Calculated properties

Calculations on the reaction PF3* → PF2* + F* on Al/Rh-terminated RhAl(110) with harmonic transition-state theory on r2SCAN+rVV10//rev-vdW-DF2 (remark: the same calculation in rev-vdW-DF2 missed its lab check on barriers) yield a log10 of the forward rate constant in s⁻¹ at 200 °C of 1.7, a log10 of the forward rate constant in s⁻¹ at 300 °C of 3.8, a log10 of the forward rate constant in s⁻¹ at 400 °C of 5.2, a log10 of the reverse rate coefficient in s⁻¹ per surface site at 300 °C, for unit coverages of the reacting species of 1.9 and a log10 of the probability of reaction per surface impingement from the gas at 300 °C of 0.0.

With harmonic transition-state theory on RPBE//rev-vdW-DF2, we obtain for cyclo[C(CHC)CCCHCH]* → CCHCHC(C)CHC* on Ru(0001) a log10 of the forward rate constant in s⁻¹ at 200 °C of 12.8, a log10 of the forward rate constant in s⁻¹ at 300 °C of 13.1, a log10 of the forward rate constant in s⁻¹ at 400 °C of 13.1 and a base-10 logarithm of the reverse reaction rate constant in s⁻¹ at 300 °C of 5.6.